First-principles data

crystal, space group, system, method, remark, result
amorphous In-Ga-Zn-O (In:Ga:Zn = 1:3:6), -, hydroxyl's O at interstitial H (charge +1), r2SCAN with half a core hole, such values missed their lab check; a learned potential made the glass; some sites aren't minima in HSE06; some sites include a lasting rearrangement of the glass, "1σ scatter in the centre of gravity of the oxygen K-edge absorption among 31 sites 0.27 eV; mean O K-edge absorption centroid energy of the 7 O atoms bonded to 1 Ga and 1 Zn (window 528–548 eV, broadening 1 eV, energy scale calibrated to the measured peak of ZnO) 540.30 eV; mean O K-edge absorption centroid energy of the 3 O atoms bonded to 1 Ga and 2 Zn (window 528–548 eV, broadening 1 eV, energy scale calibrated to the measured peak of ZnO) 540.39 eV; mean O K-edge absorption centroid energy of the 3 O atoms bonded to 1 In and 1 Zn (window 528–548 eV, broadening 1 eV, energy scale calibrated to the measured peak of ZnO) 540.01 eV; mean O K-edge absorption centroid energy of the 6 O atoms bonded to 1 In and 2 Zn (window 528–548 eV, broadening 1 eV, energy scale calibrated to the measured peak of ZnO) 540.02 eV; center of gravity of the O K-edge absorption from 528 to 548 eV (mean of the 8 sites coordinated to 3 Zn, 1 eV broadening, energy scale calibrated to the measured ZnO peak) 540.27 eV"
Zn-doped 3C-SiC (F-43m) with 6.25% of the C sites substituted (3.0×10²¹ cm⁻³), -, "periodic array of neutral dopants, at the undoped r2SCAN lattice, no spin-orbit coupling", LAK on r2SCAN geometries, not checked against measurements; the valence band edge is ill-defined, calculated mean energy of the second-lowest minority-spin in-gap impurity band relative to the VBM 2.03 eV; calculated second-lowest minority-spin in-gap impurity band bottom relative to the VBM 1.71 eV; calculated top of the second-lowest minority-spin impurity band in the gap above the valence band edge 2.47 eV; occupation of the second-lowest minority-spin in-gap impurity band 16 %; Zn-projected weight of the second-lowest minority-spin IB in the gap 29 %; projected weight on the zinc dopant's neighbours of the second-lowest minority-spin impurity band in the band gap 31 %
gaseous VBr3, -, name: vanadium tribromide, G0W0@ωB97X-D3(BJ)//ωB97X-D3(BJ), not checked against measurements, "ionization energy of occupied level 1, counted from the highest, degenerate levels grouped 9.7 eV; ionization energy of occupied level 2, counted from the highest, degenerate levels grouped 10.3 eV; ionization energy of occupied level 3, counted from the highest, degenerate levels grouped 10.7 eV; ionization energy of occupied level 4, counted from the highest, degenerate levels grouped 11.3 eV; ionization energy of occupied level 5, counted from the highest, degenerate levels grouped 11.6 eV; ionization energy of occupied level 6, counted from the highest, degenerate levels grouped 11.7 eV"
substitutional Zr at the Si site 2.1 Å below the Sc-terminated ScSi(010) surface, -, "axes c < a < b, Zr relaxes off the site", RPBE on rescaled rev-vdW-DF2 geometries, the same calculation in rev-vdW-DF2 missed its lab check on pure metals; a host atom moved far off its site, E_f(Zr_Si) with respect to solid Zr and Si 2.87 eV
α-cristobalite SiO2(101) with 4.9 single silanols per nm², -, "band of the Si-O stretch of OH bonded to Si (mixed with the bend of OH bonded to Si; motion of the slab's own bonds; the 2nd highest in wavenumber of 3 such; 3 modes per cell) at the reacting site after the step O-H* + SiPh(OMe)3 → O-SiPh(OMe)2* + MeOH, 1.6 nm² cell", rev-vdW-DF2, the product may have lower forms, bond length averaged over the stretching bonds 1.636 Å
"oxidative attack of aqueous H2O2, together with HCl, on the Si–Ge bond of the SiGe model cluster SiH(GeH3)2-GeH3", -, "3 further explicit waters, etchant at 1 mol/L, its parts already together, one-step oxidation", ωB97M-V/C-PCM//B3LYP-D4, this method missed its lab check; the change with temperature is unreliable; ωB97M-V's barriers for Ge and SiGe are far above those from measured etch rates, "log10 k (Eyring, per bond, k in s⁻¹, 80 °C, 1 M preassociated etchant) -11.0"
"InP(100)-(2×2), ending in P dimers with one H each", -, "recoil ejection of H from the surface, kick along the outward normal to the H atom, which has 1 H-P bond to the surface and is outermost, 1.39 nm² cell at 0 K", r2SCAN molecular dynamics, not checked against measurements, threshold recoil energy E_th 3.44 eV; minimum recoil energy for ejection over the removal energy at frozen geometry 1.02
O-vacancy defect in a-In-Ga-Zn-O of metal composition In:Ga:Zn = 1:1:4 (atomic), -, 156-atom sample no. 4, HSE06 (relaxed in HSE06), a learned potential made the glass; not checked against measurements; the RPA puts such levels lower in energy; corrected for the glass's own relaxation, "thermodynamic (+2/0) level measured downwards from the conduction band minimum, with the site optimized separately for each charge state 0.05 eV"
the reaction CH3NH* → CH3N* + H* on Al-terminated D023-ZrAl3(110), -, -, r2SCAN+rVV10//rev-vdW-DF2, the same calculation in rev-vdW-DF2 missed its lab check, activation energy (E_a) relative to the adsorbed reactant state 1.49 eV
MgZn7Se8, "F-43m, no. 216", "P on the Mg site (P_Mg), an ordered alloy", DD-RSH-CAM, -, "no-phonon line energy for hole trapping by the defect in charge state 0 2.02 eV; Franck-Condon shift d_FC for capture of a hole by a center of charge 0 0.91 eV; average phonon energy ⟨ħω⟩ for hole trapping at a defect of charge 0 11 meV; lower bound on the Huang–Rhys factor S for hole capture in charge state 0 79.6; ΔE_b (classical, nonradiative hole capture, q = 0) 0.34 eV; luminescence band maximum for radiative capture of a hole by the defect with charge 0 1.11 eV"
am-Ga2O3, -, "O atom (bonded to 3 Ga; to 2 Ga without the defect; 2.38 Å from the defect) at interstitial H (charge -1; as H on metal; nearest metals Ga at 1.5 Å, Ga at 2.2 Å, Ga at 2.7 Å, Ga at 2.8 Å and Ga at 2.9 Å)", LAK on r2SCAN geometries, such values missed their lab check; a learned potential made the glass; usually not the lowest form at this charge, C_Q(¹⁷O) 3.29 MHz
"SiHMe3 adsorbed on Si0.5Ge0.5(100), with OH on each dimer's Si and H on its Ge, on alternate sides of the row", -, "coverage 0.82 per nm², reacted: split into SiC3H10O (with OH from the surface, unbound) and H (on Si), 1 Si-H bond opened", RPBE-D3//r2SCAN+rVV10, not checked against measurements; one random arrangement of the alloy; other products may be lower, reactive adsorption energy E_ads vs. gas-phase adsorbate (more negative = stronger binding) -0.69 eV